Computed values

- LuCu2O4 [I4_1/a, no. 88], neutral vacancy on the Cu sublattice, 28-atom cell, μi = μi(pure element): DFT (PBEsol) formation enthalpy 2.35 eV
- Yb4Bi3 [I-43d, no. 220], neutral interstitial Xe atom, Yb-rich environment, 28 atoms per supercell: MACE-MPA-0 (machine-learned potential) formation enthalpy 1.74 eV
- Ba2Pd3AgSb4 [P-4m2], neutral Pd vacancy (4-fold site), 30-atom cell, from the pure elements: hybrid DFT (HSE06) (remark: doubtful: it includes the strain energy of another functional's geometry) formation enthalpy 1.33 eV
- Ti2PdSi2 [P4/mbm, no. 127], neutral Si antisite on the Ti site, 30-atom cell, μi = μi(pure element): OFR2 (remark: doubtful: it includes the strain energy of another functional's geometry) formation enthalpy 3.14 eV
- Ba3Sr3Ca8 [P-1, no. 2], neutral vacancy on the Sr sublattice (next to 4 Ba, 6 Ca and 2 Sr), 28-atom cell, μi = μi(pure element): r2SCAN+SOC (remark: doubtful: it includes the strain energy of another functional's geometry) formation enthalpy 0.86 eV
- MgRh4Ge6 [I-42m, no. 121], neutral vacancy on the Ge sublattice (site 2 of 2), 33-atom cell, μi = μi(pure element): DFT (PBEsol) formation enthalpy 2.36 eV
- potassium calcium chloride [Cmcm, no. 63], neutral vacancy on the Ca sublattice, 30-atom cell, μi = μi(pure element): DFT (PBEsol) (remark: doubtful: the cell, or its vacuum, may be too small for this result) formation enthalpy 9.30 eV
- KNa2P [Pmmn, no. 59], neutral interstitial F atom, 32-atom cell, μi = μi(pure element): DFT (PBEsol) (remark: doubtful) formation enthalpy -4.08 eV
- Y3IrNi2Al3 [P31m, no. 157], neutral vacancy on the Al sublattice, 27-atom cell, μi = μi(pure element): PET-OMat-S (machine-learned potential) formation enthalpy 1.81 eV
- HfZrInAl [P4mm], neutral In-on-Al antisite, 32-atom cell, from the pure elements: DFT (PBEsol) formation enthalpy 0.41 eV
- Hg5Zn3Te8 [P1], neutral Te vacancy (site 4 of 8), 32-atom cell, from the pure elements: DFT-LDA (remark: doubtful: it includes the strain energy of another functional's geometry) formation enthalpy 2.02 eV
- FrK2CrO4 [I-42m, no. 121], neutral vacancy on the Cr sublattice, 32-atom cell, μi = μi(pure element): hybrid DFT (HSE06) (remark: doubtful: it includes the strain energy of another functional's geometry) formation enthalpy 12.61 eV
- BaLaTe2 [R3m, no. 160], neutral vacancy on the Ba sublattice, 28-atom cell, μi = μi(pure element): PET-OMat-S (machine-learned potential) formation enthalpy 1.52 eV
- Pt2NiCu5 [Pbam, no. 55], neutral Cu antisite on the Pt site, 32-atom cell, μi = μi(pure element): DFT (PBEsol) formation enthalpy 0.43 eV
- La5In2As [I4/mcm, no. 140], neutral As antisite on the In site, 32-atom cell, μi = μi(pure element): MACE-MPA-0 (machine-learned potential) formation enthalpy -1.54 eV
- Rh7Co [Fm-3m, no. 225], neutral vacancy on the Co sublattice, Rh-rich environment, 32 atoms per supercell: MACE-MPA-0 (machine-learned potential) (remark: not the ground state) formation enthalpy 1.76 eV